First-principles data

According to r²SCAN, the (001) surface of TiBi4 (No. 15) (4.5 Å thick film) has a DOS within ~0.2 eV of EF of 0.522 states/eV per atom.
At the HSE level, Cu_i[0] in ordered Sn0.5Ge0.5 (No. 115) (32-atom supercell) shows a DOS within ~0.4 eV of EF of 0.107 states/eV per atom.
At the LDA level, V_Ba[0] in BaZn3Ga (No. 107) (25-site supercell, all Δμ = 0 relative to the elemental phases) (remark: doubtful: it includes the strain energy of another functional's geometry) shows a formation enthalpy of 4.01 eV.
At the HSE level, Fr3KBrCl3 (No. 38) shows a calculated band-gap energy of 5.23 eV.
At the r²SCAN level, NbRuFePt (No. 47) shows a lattice parameter along the a axis of 3.723 Å, a b of 3.829 Å and a lattice parameter c of 4.091 Å.
According to LDA, Ag7Cu3 (No. 123) has a DOS within ~0.2 eV of EF of 0.292 states/eV per atom.
At the GGA-PBEsol level, Co8Ge (No. 139) shows a DOS within ~0.4 eV of EF of 1.085 states/eV per atom, a spin polarization near EF of -48.08 % and a largest local spin magnetic moment μ_spin of 1.484 μB.
According to MS-B86bl, ZrNb2N3 (No. 155) has a DOS within ~0.4 eV of EF of 0.329 states/eV per atom.
At the GW (G₀W₀@HSE06) level, MgPbF6 (R-3) (remark: doubtful) shows a calculated largest gap near EF of 7.644 eV.
At the r²SCAN level, V_Sb[0] (site 2 of 3) in Ca2Ni3AgSb4 (No. 115) (30-atom supercell) shows an average outward relaxation of the first-neighbor shell around the defect of 0.102 Å and a max. displacement of host atoms of 0.183 Å.
At the r²SCAN level, LiBeAs (No. 186) shows a hole conductivity effective mass (directional harmonic mean) of 0.231 mₑ.
At the r²SCAN level, Hf_Ti in Ti2MoGe6 (No. 21) (1-in-8 replacement) shows a substitution energy of 0.08 eV.
At the r2SCAN+SOC level, the (0001) surface of Ta2Mo5 (R-3m) (6.4 Å film) (remark: doubtful) shows a DOS within ~0.2 eV of EF of 0.816 states/eV per atom.
At the r2SCAN+D3(BJ) level, LaScH2I4 (No. 12) shows a calculated band-gap energy of 2.60 eV.
According to HSE, the (10-10) surface of ScAgSe2 (No. 164) (10.0 Å thick film) has a mean NN distance of 2.697 Å, a slab thickness between the outermost nuclei of 8.892 Å and a minimum atomic pair distance r_min of 2.614 Å.
At the GGA-PBEsol level, ZrCoGe (P4/nmm) shows a DOS within ~0.2 eV of EF of 0.859 states/eV per atom.
At the HSE12 level, the (100) surface of Pd5Au (No. 12) (9.0 Å thick film) shows an E_vac − EF of 5.38 eV.
According to r²SCAN, Nb_Al in aluminum diboride (No. 164) (1-in-18 replacement) has a lattice parameter along the a axis of 2.991 Å, a lattice parameter c of 3.292 Å, a ⟨d⟩ from the doped site to its 12 NNs of 2.434 Å and a relative change in mean atomic volume of 0.751 %.
According to PBEsol+DMFT, PdFeOTe (P4/nmm) has a maximum dynamically screened moment of a d shell in the paramagnetic state of 3.114 μB and a largest instantaneous d-electron local moment of 3.257 μB.
At the r2SCAN+SOC level, Ga4AlP3Sb2 (No. 8) shows a calculated band-gap energy of 0.79 eV.
According to HSE, BaPd2Al3 (No. 191) has a DOS within ~0.4 eV of EF of 0.535 states/eV per atom.
According to r²SCAN, Ir2P3N (No. 4) has a hole conductivity effective mass (directional harmonic mean) of 0.297 mₑ and an enthalpy of mixing ΔH_mix from the P21/c end members IrN2 and IrP2 of 128.5 meV atom⁻¹.
According to SCAN, the (10-10) surface of Ba2SrS3 (No. 164) (7.6 Å thick film) has a CBM depth below vacuum of 2.38 eV.
According to HSE, the (11-20) surface of Mg2Cd3S4Te (No. 160) (6.3 Å thick film) has a mean NN distance of 2.476 Å, a slab thickness between the outermost nuclei of 5.015 Å and a minimum atomic pair distance r_min of 2.367 Å.
According to r²SCAN, a neutral Ta-on-V antisite in Ta2VRu5 (Pbam) (32-atom cell, from the pure elements) has a formation enthalpy of -0.05 eV.
At the HSE level, the (10-11) surface of Gadox (GOS) (5.9 Å thick film) shows a largest local spin magnetic moment μ_spin of 6.925 μB.
According to r²SCAN, the (10-10) surface of Mg3Y3Au2Ga (P-62m) (6.6 Å film) has an E_vac − EF of 3.16 eV.
According to r2SCAN+D4, Ga12Al6O2N13As3 (Cm) (close pair) has a DOS within ~0.4 eV of EF of 0.078 states/eV per atom.
At the PET-OMat-S (machine-learned potential) level, potassium manganese chloride (No. 127) (remark: not the ground state) shows an elastic stiffness c44 of 15.69 GPa, a ν_VRH of 0.304, an aggregate compressional wave velocity VP of 4.437 km/s, a speed of sound (shear waves, polycrystal) of 2.352 km/s and a Debye characteristic temperature from elastic data of 266.1 K.
According to WC, the (10-10) surface of Ca2YGa6 (No. 191) (19.0 Å thick film) has a calculated band-gap energy of 0.00 eV.
According to GGA-PBEsol, Si_Ti[0] in HfTiSi2O8 (No. 71) (48-site supercell, all Δμ = 0 relative to the elemental phases) has a formation enthalpy of 1.76 eV.
At the vdW-DF2 level, Pb2GeBr6 (P-31m) shows an atomic volume of 37.4 A^3/atom.